Computed values

crystal; space group; case; method; largest spin moment on one atom [μB]
Ag6V2O7; P2/c, no. 13; -; DFT (r2SCAN); 0.000
Eu2STe; P4/mmm, no. 123; -1% uniaxial strain parallel to [001]; DFT-PBEsol; 7.052